Calculated properties

formula, space group, functional, result, measured
Li5Te2Br, R3m, HSEsol, calculated lowest direct bandgap 3.48 eV; mass density 3.38 g cm⁻³; E_hull (compound itself excluded from the hull) 43 meV per atom, -
SnLu₂C, "P6₃/mmc, #194", r²SCAN, mass density 9.73 g cm⁻³; E_hull (compound itself excluded from the hull) -55 meV per atom; E_coh 5.60 eV per atom; density of states at the Fermi level 0.29 per eV per atom, -
B2 rubidium chloride, -, G0W0 with the Bethe-Salpeter equation (from r2SCAN), calculated G0W0+BSE optical gap 7.53 eV; energy of the lowest-lying direct excitonic state at the G₀W₀+BSE level 7.62 eV; calculated E_b of the optical-gap exciton 0.79 eV, "RbCl (rocksalt, Fm-3m): band gap = 8.2 eV (80 K, direct, Γ15(3/2)-Γ1 interband threshold, optical absorption)"
RhReSi, "Pnma, #62", r²SCAN, net magnetic moment μ 0.00 μB/atom, -